Computed values

Within r2SCAN meta-GGA, an O atom (bonded to 1 In, 1 Ga and 1 Zn at 1.83 to 2.06 Å) in amorphous In-Ga-Zn oxide (In:Ga:Zn = 1:4:1) (defect-free, quenched sample 3) (remark: such values missed their lab check; a learned potential made the glass) is found to have a NQCC C_Q for ¹⁷O of 5.40 MHz and an asymmetry parameter of the nuclear quadrupole interaction of 0.27. An O atom (bonded to 3 Ga; to 4 Ga without the defect; 1.68 Å from the defect) at an O vacancy (charge +2; the missing O was bonded to 3 Ga; nearest metals Ga at 1.9 Å, Ga at 2.2 Å, Ga at 2.6 Å, In at 2.8 Å and Ga at 3.1 Å) in amorphous indium-gallium oxide (1:2 In:Ga) was studied in r2SCAN meta-GGA (remark: such values missed their lab check; a learned potential made the glass; includes a lasting rearrangement of the glass), where its NQCC C_Q for ¹⁷O equals 5.94 MHz and its asymmetry parameter of the nuclear quadrupole interaction equals 0.23. Within r2SCAN meta-GGA, an O atom (neighbours Ga at 1.86 Å (which has 3 O), Ga at 1.87 Å (4 O), Ga at 2.18 Å (4 O); 2.77 Å from the defect) at an O vacancy with one H 2.4 Å away (charge -1; as H on metal; the missing O was bonded to 2 Ga and 1 Zn; the metals nearest to the vacant site are Ga at 1.5 Å, Zn at 1.7 Å, Ga at 2.1 Å, Ga at 2.6 Å and Ga at 2.9 Å) in amorphous gallium-zinc oxide (5:1 Ga:Zn) (remark: such values missed their lab check; a learned potential made the glass; metals trap two of the electrons) is found to have a NQCC C_Q for ¹⁷O of 5.52 MHz and an asymmetry parameter of the nuclear quadrupole interaction of 0.80. An O atom (bonded to 2 In, 1 Ga and 1 Zn; 3.98 Å from the defect) at interstitial H (charge +1; as a hydroxyl; nearest metals Ga at 2.2 Å, Ga at 2.4 Å, Zn at 2.5 Å, In at 3.0 Å and In at 3.0 Å) in In-Ga-Zn oxide (amorphous, 3:2:1 metal atomic ratio) was studied in LAK on r2SCAN geometries (remark: such values missed their lab check; a learned potential made the glass), where its NQCC C_Q for ¹⁷O equals -2.35 MHz. An O atom (bonded to 2 In and 2 Ga at 1.84 to 2.31 Å) in amorphous In-Ga oxide (In:Ga = 2:1) (defect-free, quenched sample 8) was studied in HSE06 on r2SCAN geometries (remark: such values missed their lab check; a learned potential made the glass), where its NQCC C_Q for ¹⁷O equals -1.68 MHz. An O atom (bonded to 2 Ga and 1 Zn; 3.63 Å from the defect) at an O vacancy holding one H (charge +1; as H on metal; the missing O was bonded to 3 Ga; nearest metals Ga at 1.7 Å, Ga at 2.1 Å, Ga at 3.0 Å, Ga at 3.0 Å and Zn at 3.1 Å) in amorphous gallium-zinc oxide (2:1 Ga:Zn) was studied in LAK on r2SCAN geometries (remark: such values missed their lab check; a learned potential made the glass), where its NQCC C_Q for ¹⁷O equals 4.66 MHz.